First-principles data

Crystal	Symmetry	Case	Theory	Bader charge of Se (one atom 4.2 Å from the defect's centre) [e]	Bader charge of Zn (mean over 2 atoms 4.4 Å from the defect's centre) [e]	Bader charge of Zn (mean over 2 atoms 5.1 Å from the defect's centre) [e]	Bader charge of Zn (mean over 2 atoms 5.2 Å from the defect's centre) [e]	Bader charge of Zn (one atom 5.9 Å from the defect's centre) [e]	Bader charge of Zn (one atom 6.3 Å from the defect's centre) [e]
zinc-blende ZnSe	F-43m	vacancy of Zn next to a vacancy of Zn, charge -2	DFT (r2SCAN)	-0.81	0.78	0.79	0.78	0.79	0.77